Calculated properties

According to PBE, La$_2$TiGaO$_6$ (No. 148) has a calculated energy gap of 0.23 eV.

At the HSE06 level, Ca$_2$CuFeO$_4$ (No. 123) shows a calculated energy gap of 0.00 eV.

At the r²SCAN level, ordered Hf$_{0.25}$Zr$_{0.5}$Ti$_{0.25}$S$_2$ (No. 115) shows a calculated energy gap of 0.60 eV.

At the HSE06@PBE level, ordered Ga$_{0.5}$Al$_{0.5}$As$_{0.5}$Sb$_{0.5}$ (No. 156) (1.5 GPa) shows a calculated energy gap of 0.94 eV.

According to PBE, Co$_2$Ni$_2$VGe (No. 156) (5 GPa) has a calculated energy gap of 0.00 eV.

According to HSE06, ordered MgSn$_{0.5}$Ge$_{0.5}$O$_3$ (No. 146) has a calculated energy gap of 4.65 eV.

At the HSE06@PBE level, SnGeSi$_4$O$_{12}$ (No. 5) (8 GPa) shows a calculated energy gap of 5.70 eV.

According to PBEsol, ordered Sn$_{0.25}$Si$_{0.75}$O$_2$ (No. 65) (+1.2% strain applied along the [100] axis) has a calculated energy gap of 3.27 eV.

According to LDA, ordered Ge$_{0.25}$Si$_{0.75}$O$_2$ (No. 5) (-1% biaxial strain parallel to (100)) has a calculated energy gap of 4.84 eV.

At the PBEsol level, InYAlN$_3$ (No. 4) shows a calculated energy gap of 2.01 eV.

Experimentally, CdF2 (Fm-3m) has a band gap of 8.0 eV (cubic fluorite). At the HSE06@PBE level, fluorite CdF$_2$ shows a calculated energy gap of 5.09 eV.

At the HSE06@PBE level, W4S5Se3 (Pm) (+1% biaxial strain in the (001) plane) shows a calculated energy gap of 1.16 eV.